Simulation summary

| Formula | Symmetry | Theory | one-third of the trace of the high-frequency dielectric tensor | n_avg (long-wavelength limit, mean over directions) | observed |
|---|---|---|---|---|---|
| Si2N2O | Cmc21 | r²SCAN | 3.194 | 1.787 | refractive index = 1.855 (sinoite, at 589 nm, middle principal value) |